Simulation summary

According to PBE+D3(BJ), Al5 Ga1 In6 S6 Se6 (space group P31m) has a mass density of 4.297 g cm⁻³, an average nearest-neighbor distance of 2.489 Å, an a-axis lattice constant of 6.564 Å, a unit-cell parameter c of 16.15 Å, an average distance between Ga and its 4 nearest neighbours of 2.493 Å and an average distance between Al and its 4 nearest neighbours of 2.480 Å.
At the WC level, the (11-20) surface of CsRbF2 (space group R-3m) (4.2 Å film) shows a theoretical smallest direct gap of 4.740 eV.
At the LDA level, a neutral Al vacancy (next to 2 As and 2 P) in Al4PAs3 (space group Amm2) (32-atom cell) shows a theoretical widest DOS gap near the Fermi level E_F of 1.191 eV and a theoretical energy gap between occupied and unoccupied states of 0.000 eV.
At the PBE level, the (10-10) surface of ScAlN2 (space group R-3m) (3.5 Å film) shows an ionization energy of 4.13 eV.
According to MACE-MPA-0 (machine-learned potential), the (001) surface of WMo (space group Imma) (17.8 Å film) has an E_surf of 3.06 J m⁻².
At the PBEsol+D3 level, a 2D form of Al2 S1 Se1 (space group P3̄m1) (1L) shows an E_form of -0.73 eV per atom.
According to PW91, orthorhombic PdSi(1 0 0) surface (film thickness 11.2 Å) (remark: doubtful: it includes the strain energy of another functional's geometry) has an E_surf of 1.47 J m⁻².
According to rVV10, a 2D form of In2 S1 Se1 (space group R3m) (1L) (remark: doubtful: it includes the strain energy of another functional's geometry) has an E_form of -0.46 eV per atom.